Crystal; Space group; System; measured; Method; Remark; Result
Cu2Te; C2/m; -; -; DFT-LDA; -; density of states within about 0.4 eV of the Fermi level 0.239 states/eV per atom
Ta4AlC3; P63/mmc; Ti_{Ta} (6-fold site), Ti doping level: 12.5%; -; DFT-LDA; -; density of states within about 0.4 eV of the Fermi level 0.252 states/eV per atom
BaH4O2Br2; C2/c; (001) slab, 15.2-Å-thick slab; -; r2SCAN meta-GGA; -; ionization potential 6.76 eV
ScCu2Al3; P6/mmm; -; -; DFT (PBEsol); -; bulk modulus 110 GPa
Pd8Cu2In; C2/m; (100) slab, 13.2-Å-thick slab; -; r2SCAN meta-GGA; -; "mean distance to the nearest neighbour 2.627 Å; distance between the film's outermost nuclei 12.11 Å; shortest distance between two atoms 2.500 Å"
BaPtZn3; I4mm; Vac_{Zn} (q = 0) (5-fold site), 25-atom host supercell, chemical potentials taken from the elemental phases; -; DFT (PBEsol); -; defect formation energy 0.47 eV
MoPt2Se5Te; Cm; -; -; r2SCAN+rVV10; -; energy of formation -0.35 eV per atom
Be2Re; P63/mmc; (10-10) slab, 7.5-Å-thick slab; -; DFT (PBEsol); -; calculated band gap 0.00 eV
Ba4Zn2PNAs2; Pm; -; -; HSE06 hybrid DFT; -; calculated band gap 1.14 eV
AuCl; I41/amd; Pb_{Au}, 1 out of 16; -; DFT (PBEsol); -; "net spin moment of the cell 0.925 μB; largest spin moment on one atom 0.184 μB"
Mg4La2IrRh; Amm2; (010) slab, 6.2-Å-thick slab; -; DFT (PBEsol); -; work function 3.33 eV
ordered In0.25Ga0.375Al0.375Sb; P1; In_{Al} (q = 0) (site 2 of 3), 32-atom host supercell, chemical potentials taken from the elemental phases; -; HSE06 hybrid DFT; -; defect formation energy 0.21 eV
Y2CrFe; R3m; chromium-site vanadium, 1 out of 7; -; DFT-LDA; doubtful: it includes the strain energy of another functional's geometry; substitution energy -0.01 eV
MgLa2IrO6; P21/c; (010) slab, 8.4-Å-thick slab; -; HSE06 hybrid DFT; -; net moment 0.10 μB per atom
Y2Ir3PtSi4; C222; -; -; DFT (PBEsol); -; density of states within about 0.4 eV of the Fermi level 0.459 states/eV per atom
ordered In0.6Al0.4As; C2/m; Vac_{Al} (q = 0), supercell of 30 atoms; -; r2SCAN+rVV10; -; density of states within about 0.4 eV of the Fermi level 0.473 states/eV per atom
CaNi4Sb2; P42/mnm; -; -; r2SCAN meta-GGA; -; volume 16.3 Å³ per atom
Rb2CaZnF6; Fm-3m; O_{F}, 1 out of 24; -; DFT (PBEsol); -; substitution energy 4.19 eV
Al2B6N5P3; P3m1; Se substituting for P (site 1 of 3), 8.33% Se; -; HSE12; doubtful; "net spin moment of the cell 0.000 μB; largest spin moment on one atom 0.001 μB"
Mg2Ga; P-62m; -; -; DFT (PBEsol); -; density of states within about 0.4 eV of the Fermi level 0.415 states/eV per atom
L12 MnPd3; -; (111) slab, 6.7-Å-thick slab; -; HSE06 hybrid DFT; -; net moment 1.29 μB per atom
Zn2PBr; I-42d; -; -; HSE06 hybrid DFT; -; calculated band gap 2.74 eV
Ru5Ir; P-62m; neutral Ru-on-Ir antisite, 36-atom cell; -; HISS; -; density of states within about 0.4 eV of the Fermi level 0.620 states/eV per atom
Sn4BiTe5; I4/m; -; -; r2SCAN meta-GGA; -; "lattice constant a 10.11 Å; lattice constant c 6.376 Å; density 6.738 g/cm³; mean distance to the nearest neighbour 3.170 Å; shortest distance between two atoms 3.166 Å"
CoPt2Cu; I4/mmm; (100) surface, 3.8 Å film; -; v2-sregTM; -; "density of states within about 0.2 eV of the Fermi level 0.977 states/eV per atom; spin polarisation near the Fermi level -56.56 %; largest spin moment on one atom 2.166 μB"
Au4InSnSb2; Fmmm; -; -; r2SCAN+SOC; -; calculated band gap 0.00 eV
LiCuZnHfS4; P222; -; -; r2SCAN meta-GGA; -; "transverse speed of sound in a polycrystal 2.095 km/s; elastic Debye temperature 256.5 K"
BaGe2; Pnma; Si_{Ge} (site 1 of 3), 1 out of 32; undoped BaGe2 (orthorhombic, Pnma): band gap = 1.0 eV; HSE06 hybrid DFT; -; "calculated widest gap near the Fermi level 1.111 eV; calculated gap between filled and empty levels 1.111 eV"
Nb4W2Co8CuAg; Fmmm; -; -; BEEF-vdW; doubtful: it includes the strain energy of another functional's geometry; energy of formation 0.12 eV per atom
PtPd2Te6; -; (11-20) film, about 10 Å thick ({10-10} on the underlying hexagonal axes), with Se for the outermost Te; -; DFT (PBEsol); -; density of states within about 0.2 eV of the Fermi level 0.479 states/eV per atom
RhPCl2; -; Te_{P} in a sheet, 1 out of 9; -; AM05; doubtful: it includes the strain energy of another functional's geometry; substitution energy 1.83 eV
Ru3Ir; Imm2; -; -; DFT (PBEsol); -; calculated band gap 0.00 eV